We ran r2SCAN meta-GGA on Mo2RuAl4B2 [Cmmm] (spin-orbit: if heavy) and found that its r2SCAN resistivity of a square wire of width 8 nm at room temperature, including any spin-orbit correction is 33.4 μΩ-cm.
We ran r2SCAN meta-GGA on Sr7LaO8 [Fm-3m] (spin-orbit: if heavy) and found that its r2SCAN resistivity of a square wire of width 8 nm at room temperature, including any spin-orbit correction is 76.4 μΩ-cm.
We ran r2SCAN meta-GGA on Al$_{5}$MgSc$_{2}$ [P4/mmm] (spin-orbit: if heavy) and found that its r2SCAN resistivity of a square wire of width 8 nm at room temperature, including any spin-orbit correction is 24.2 μΩ-cm and its phonon-limited resistivity–density product at room temperature is 23.9 μΩ cm g/cm³.
We ran r2SCAN meta-GGA on Be$_{4}$BC [P4/mmm] (spin-orbit: if heavy) and found that its r2SCAN resistivity of a square wire of width 8 nm at room temperature, including any spin-orbit correction is 16.0 μΩ-cm.
When ScGeSe [P4/nmm] (spin-orbit: if heavy) is calculated with r2SCAN meta-GGA, the r2SCAN resistivity of a square wire of width 8 nm at room temperature, including any spin-orbit correction is 32.1 μΩ-cm.
When Cs2LaS2 [R-3m] (spin-orbit: if heavy) is calculated with r2SCAN meta-GGA, the r2SCAN resistivity of a square wire of width 8 nm at room temperature, including any spin-orbit correction is 59.1 μΩ-cm.
We ran r2SCAN meta-GGA on CaGaC3 [R-3m] (spin-orbit: if heavy) and found that its r2SCAN resistivity of a square wire of width 8 nm at room temperature, including any spin-orbit correction is 21.6 μΩ-cm.
When Al$_{4}$Sc$_{3}$Se [P4/mmm] (spin-orbit: if heavy) is calculated with r2SCAN meta-GGA, the r2SCAN resistivity of a square wire of width 8 nm at room temperature, including any spin-orbit correction is 40.3 μΩ-cm.
We ran r2SCAN meta-GGA on Mg$_{7}$ScN$_{2}$ [P$\bar{3}$m1] (spin-orbit: if heavy) and found that its r2SCAN resistivity of a square wire of width 8 nm at room temperature, including any spin-orbit correction is 18.4 μΩ-cm.
We ran r2SCAN meta-GGA on BeZr$_{4}$B$_{7}$ [P6/mmm] and found that its r2SCAN resistivity of a square wire of width 8 nm at room temperature, including any spin-orbit correction is 24.3 μΩ-cm, its electron Drude lifetime τ$_{D}$ at room temperature from r2SCAN, with spin–orbit correction if any is 27.3 fs, its phonon contribution to the resistivity at 77 K from Ziman's formula with the r2SCAN functional and any spin-orbit coupling (SOC) correction is 0.39 μΩ-cm, its Drude plasma frequency from r2SCAN, SOC-corrected where applicable is 4.82 eV, its phonon-limited TCR at room temperature is 0.508 % per K and its resistivity anisotropy ρ$_{max}$/ρ$_{min}$ (r2SCAN, with any spin-orbit correction) is 1.19.
We ran r2SCAN meta-GGA on In$_{4}$Mg$_{7}$ [P$\bar{6}$m2] and found that its r2SCAN resistivity of a square wire of width 8 nm at room temperature, including any spin-orbit correction is 15.5 μΩ-cm, its electron Drude lifetime τ$_{D}$ at room temperature from r2SCAN, with spin–orbit correction if any is 10.3 fs, its phonon contribution to the resistivity at 77 K from Ziman's formula with the r2SCAN functional and any spin-orbit coupling (SOC) correction is 3.31 μΩ-cm, its Drude plasma frequency from r2SCAN, SOC-corrected where applicable is 5.33 eV, its temperature coefficient of the phonon-limited resistivity at room temperature (r2SCAN, with any spin-orbit correction) is 0.349 % per K and its resistivity anisotropy ρ$_{max}$/ρ$_{min}$ is 3.11.
When InMg$_{2}$B$_{2}$ [P6$_{3}$/mmc] (spin-orbit: if heavy) is calculated with r2SCAN meta-GGA, the r2SCAN resistivity of a square wire of width 8 nm at room temperature, including any spin-orbit correction is 17.8 μΩ-cm.
When AlB2-type Ga$_{2}$Ba (spin-orbit: if heavy) is calculated with r2SCAN meta-GGA, the r2SCAN resistivity of a square wire of width 8 nm at room temperature, including any spin-orbit correction is 81.6 μΩ-cm.
When VYB$_{4}$ [P6/mmm] (spin-orbit: if heavy) is calculated with r2SCAN meta-GGA, the r2SCAN resistivity of a square wire of width 8 nm at room temperature, including any spin-orbit correction is 22.7 μΩ-cm.
We ran r2SCAN meta-GGA on CuAl3Se [P-3m1] (spin-orbit: if heavy) and found that its r2SCAN resistivity of a square wire of width 8 nm at room temperature, including any spin-orbit correction is 30.2 μΩ-cm.
We ran r2SCAN meta-GGA on La$_{2}$SrSi$_{2}$S$_{2}$ [R$\bar{3}$m] (spin-orbit: if heavy) and found that its r2SCAN resistivity of a square wire of width 8 nm at room temperature, including any spin-orbit correction is 36.8 μΩ-cm.